DFT results

Task: estimate the PBEsol+DMFT result for Fe₂Co₃PdPt (Cm, No. 8).
Answer: largest long-lived d-shell local moment in the paramagnetic state 2.228 μ_B and maximum equal-time d-shell moment 2.606 μ_B